Relaxed structures from a DFT study of these cases:
- interstitial He in Co (Fm-3m); ferromagnetic
- a neutral Co vacancy in Co (Fm-3m); ferromagnetic
- He trapped at a vacancy in Co (Fm-3m); ferromagnetic
- He migration by the interstitial mechanism in Co (Fm-3m); ferromagnetic

They can include metastable forms, forms that only their symmetry keeps from distorting, and reference structures, such as a clean host or a free molecule. Many lattices were held, and may come from another functional. Learned potentials proposed many of the starting structures, and made any amorphous part.

A supercell (108 Co and 1 He atoms, net moment 182.7 μB), relaxed in RPBE:
109
Lattice="0 -10.6606 0 -10.6606 0 0 0 0 -10.6606" pbc="T T T"
Co -6.938 -9.054 -9.054
Co -9.052 -6.938 -9.053
Co -3.553 -8.883 -8.883
Co 0 -8.889 -8.889
Co -5.328 -7.102 -8.889
Co -1.776 -7.108 -8.883
Co -7.101 -5.329 -8.889
Co -3.548 -5.328 -8.888
Co -0.045 -5.285 -8.886
Co -8.882 -3.554 -8.883
Co -5.326 -3.549 -8.888
Co -1.789 -3.541 -8.887
Co -7.106 -1.777 -8.883
Co -3.539 -1.79 -8.887
Co -0.002 -1.782 -8.888
Co -8.888 -0.001 -8.889
Co -5.283 -0.046 -8.886
Co -1.781 -0.003 -8.888
He -7.989 -7.997 -7.994
Co -5.328 -8.889 -7.102
Co -1.776 -8.884 -7.108
Co -3.553 -7.108 -7.108
Co 0.001 -7.103 -7.102
Co -8.888 -5.33 -7.102
Co -5.284 -5.285 -7.106
Co -1.781 -5.327 -7.103
Co -7.107 -3.554 -7.108
Co -3.539 -3.541 -7.104
Co -0.002 -3.549 -7.103
Co -8.883 -1.777 -7.108
Co -5.326 -1.782 -7.103
Co -1.789 -1.79 -7.104
Co -7.101 -0.001 -7.102
Co -3.548 -0.003 -7.103
Co -0.045 -0.046 -7.106
Co -9.053 -9.053 -6.938
Co -6.937 -6.937 -6.937
Co -7.101 -8.889 -5.329
Co -3.548 -8.888 -5.327
Co -0.045 -8.885 -5.285
Co -8.888 -7.103 -5.33
Co -5.284 -7.106 -5.285
Co -1.781 -7.103 -5.327
Co -7.104 -5.285 -5.284
Co -3.542 -5.321 -5.321
Co -0.001 -5.329 -5.329
Co -1.776 -3.554 -5.326
Co -8.887 -3.549 -5.327
Co -5.32 -3.544 -5.321
Co -7.102 -1.782 -5.327
Co -3.552 -1.778 -5.326
Co -0.009 -1.787 -5.321
Co -8.884 -0.046 -5.284
Co -5.327 -0.002 -5.329
Co -1.785 -0.01 -5.321
Co -8.883 -8.884 -3.553
Co -7.106 -7.108 -3.553
Co -1.776 -5.326 -3.553
Co -3.55 -3.551 -3.551
Co -0.003 -3.554 -3.553
Co -5.325 -1.777 -3.553
Co -1.779 -1.78 -3.551
Co -3.552 -0.004 -3.553
Co -5.326 -8.888 -3.549
Co -1.789 -8.887 -3.541
Co -3.539 -7.104 -3.541
Co -0.002 -7.103 -3.549
Co -8.888 -5.327 -3.549
Co -5.32 -5.321 -3.544
Co -7.103 -3.541 -3.541
Co -8.886 -1.79 -3.541
Co -7.102 -0.004 -3.549
Co -0.009 -0.01 -3.544
Co -7.107 -8.883 -1.777
Co -3.539 -8.887 -1.79
Co -0.002 -8.889 -1.782
Co -8.882 -7.108 -1.777
Co -5.326 -7.103 -1.782
Co -1.788 -7.105 -1.79
Co -7.102 -5.327 -1.782
Co -3.552 -5.326 -1.777
Co -0.009 -5.321 -1.787
Co -5.325 -3.554 -1.777
Co -1.779 -3.551 -1.78
Co -8.886 -3.541 -1.79
Co -7.103 -1.79 -1.79
Co -3.55 -1.78 -1.78
Co -0.003 -1.778 -1.777
Co -8.887 -0.003 -1.782
Co -5.32 -0.01 -1.787
Co -1.776 -0.004 -1.777
Co -8.887 -8.889 -0.001
Co -5.283 -8.885 -0.046
Co -1.78 -8.889 -0.003
Co -7.102 -7.102 -0.001
Co -3.548 -7.103 -0.003
Co -0.045 -7.106 -0.046
Co -8.884 -5.285 -0.045
Co -5.327 -5.329 -0.002
Co -1.785 -5.321 -0.01
Co -3.552 -3.553 -0.005
Co -7.102 -3.549 -0.003
Co -0.009 -3.544 -0.01
Co -8.888 -1.782 -0.004
Co -5.32 -1.786 -0.01
Co -1.777 -1.777 -0.004
Co -7.104 -0.046 -0.046
Co -3.543 -0.01 -0.009
Co -0.001 -0.002 -0.002

A supercell (107 Co and 1 He atoms, net moment 181.6 μB), relaxed in RPBE:
108
Lattice="0 -10.6606 0 -10.6606 0 0 0 0 -10.6606" pbc="T T T"
Co -7.1 -8.879 -8.879
Co -3.56 -8.88 -8.878
Co 0.001 -8.856 -8.857
Co -8.88 -7.102 -8.88
Co -5.33 -7.108 -8.882
Co -1.781 -7.101 -8.88
Co -7.107 -5.331 -8.882
Co -3.554 -5.331 -8.883
Co 0 -5.331 -8.891
Co -8.879 -3.561 -8.879
Co -5.329 -3.555 -8.883
Co -1.782 -3.56 -8.88
Co -10.659 -1.808 -8.853
Co -7.1 -1.782 -8.879
Co -3.56 -1.783 -8.879
Co -8.853 -0.001 -8.854
Co -5.33 -0.001 -8.889
Co -1.807 0 -8.854
Co -8.879 -8.88 -7.101
Co -5.329 -8.883 -7.107
Co -1.78 -8.88 -7.101
Co -7.105 -7.105 -7.104
Co -3.556 -7.105 -7.105
Co -0.001 -7.108 -7.109
Co -8.883 -5.33 -7.107
Co -5.33 -5.331 -7.112
Co -1.778 -5.331 -7.108
Co -7.104 -3.557 -7.104
Co -3.555 -3.557 -7.104
Co 0 -3.554 -7.107
Co -8.879 -1.783 -7.1
Co -5.33 -1.779 -7.107
Co -1.782 -1.782 -7.101
Co -7.107 -0.001 -7.106
Co -3.554 -0.001 -7.108
Co -0.001 -0.001 -7.14
Co -7.107 -8.883 -5.331
Co -3.553 -8.884 -5.33
Co 0 -8.891 -5.33
Co -8.882 -7.108 -5.331
Co -5.33 -7.112 -5.331
Co -1.777 -7.109 -5.33
Co -7.111 -5.332 -5.331
Co -3.548 -5.331 -5.331
Co 0 -5.332 -5.33
Co -8.883 -3.555 -5.33
Co -1.778 -3.554 -5.33
Co -5.331 -3.55 -5.33
Co -7.107 -1.779 -5.33
Co -3.553 -1.779 -5.33
Co 0 -1.771 -5.331
Co -8.889 0 -5.331
Co -5.33 -0.001 -5.33
Co -1.771 -0.001 -5.331
Co -8.88 -8.88 -3.56
Co -5.33 -8.884 -3.554
Co -1.781 -8.88 -3.559
Co -7.104 -7.105 -3.557
Co -3.555 -7.105 -3.557
Co 0 -7.108 -3.553
Co -8.883 -5.331 -3.554
Co -1.778 -5.331 -3.553
Co -7.105 -3.557 -3.557
Co -3.557 -3.557 -3.556
Co 0 -3.554 -3.553
Co -8.879 -1.783 -3.56
Co -5.33 -1.779 -3.554
Co -1.782 -1.782 -3.561
Co -7.106 -0.001 -3.554
Co -3.553 -0.002 -3.555
Co -5.33 -5.331 -3.549
Co 0 -0.001 -3.521
Co -10.659 -8.856 -1.805
Co -7.099 -8.879 -1.782
Co -3.56 -8.88 -1.782
Co -8.88 -7.101 -1.782
Co -5.331 -7.108 -1.779
Co -1.782 -7.102 -1.781
Co -7.108 -5.331 -1.779
Co -3.554 -5.331 -1.778
Co 0 -5.331 -1.77
Co -8.878 -3.56 -1.782
Co -5.33 -3.554 -1.778
Co -1.781 -3.561 -1.782
Co -7.101 -1.782 -1.782
Co -3.561 -1.782 -1.782
Co 0.001 -1.807 -1.808
Co -8.854 0.001 -1.808
Co -5.331 -0.001 -1.771
Co -1.808 -0.001 -1.807
Co -8.853 -8.855 0
Co -5.331 -8.89 0
Co -1.809 -8.854 0.001
Co -7.107 -7.108 0
Co -3.554 -7.107 0
Co 0.001 -7.14 0
Co -8.889 -5.332 0
Co -5.33 -5.33 0
Co -1.77 -5.332 -0.001
Co -7.108 -3.555 0
Co -3.555 -3.554 0
Co 0 -3.521 -0.001
Co -8.853 -1.808 0.001
Co -5.332 -1.771 0
Co -1.808 -1.81 0
Co -7.139 -0.001 0
Co -3.522 -0.001 -0.001
He -0.001 -0.004 0
